Calculated properties

proton forming a bond with one N atom in the 180° (21$\bar{3}$0) domain wall of wurtzite-structured AlN, array of kinks spaced 2.5 cells apart on an IDB*, wall moves as the kinks move, defect of charge +1, wall area 123 Å²/defect
functional: r2SCAN+rVV10
smallest H bond length, most stable domain-wall configuration: 1.02 Å
QTAIM (Bader) net charge of H at its lowest-energy position at the domain wall: 0.27 e
d$_{min}$(H) in the preferred domain: 1.01 Å
QTAIM (Bader) net charge of H in its favored domain: 0.23 e